First-principles data

gas-phase dissociative ionization e⁻ + GaH2Ph → GaHPh + H⁺ + 2 e⁻
functional: CCSD(T)//ωB97X-D3(BJ)
remark: not checked against measurements
thermochemical onset at 0 K: 17.09 eV

gas-phase ion-pair formation e⁻ + IrCp(CNMe) → Ir(CNMe)⁺ + Cp⁻ + e⁻, CNMe: methyl isocyanide
functional: ωB97M-V//ωB97X-D3(BJ)
remark: not checked against measurements; a ground state's spin is unsure
thermochemical onset at 0 K: 8.52 eV

the gas-phase dissociative electron attachment e⁻ + TiH4 → TiH3⁻ + H
functional: PBE0-D3(BJ)//ωB97X-D3(BJ)
remark: not checked against measurements
thermochemical onset at 0 K: 1.01 eV

gas-phase dissociative electron attachment e⁻ + n-C3F7 → C2F5⁻ + CF2, parent molecule: heptafluoropropyl radical
functional: r²SCAN-D4//ωB97X-D3(BJ)
remark: not checked against measurements
thermochemical onset at 0 K: 0.79 eV